Calculated properties

[HSEsol] RbZnI3 (C2/m) (remark: doubtful): directionally averaged hole effective mass (harmonic mean) = 0.970 m_0
[DFT (r2SCAN)] Pb6SSe2Te3 (Pmm2, no. 25) (remark: doubtful): directionally averaged hole effective mass (harmonic mean) = 0.125 m_0
[DFT (LDA)] Cd2Cl6Mg (C2/m, no. 12), 2D slab, number of layers: 1 (remark: doubtful): directionally averaged hole effective mass (harmonic mean) = 1.215 m_0
[DFT (r2SCAN)] BaO6Sn4Sr (Amm2, no. 38): directionally averaged hole effective mass (harmonic mean) = 0.309 m_0
[r2SCAN+rVV10] InS3Sc (Cmc21, no. 36), 2D slab, number of layers: 1: directionally averaged hole effective mass (harmonic mean) = 0.431 m_0
[r2SCAN+D3(BJ)] GaAlSeS (P3m1), sheet, 4 layers: directionally averaged hole effective mass (harmonic mean) = 4.597 m_0
[DFT (LDA)] LaNa2SbTe4 (P2/m, no. 10): directionally averaged hole effective mass (harmonic mean) = 0.279 m_0
[rVV10] Br4CrLi (P2/m, no. 10), 2D slab, number of layers: 1: directionally averaged hole effective mass (harmonic mean) = 0.958 m_0, highest spin moment of any atom = 2.871 Bohr magnetons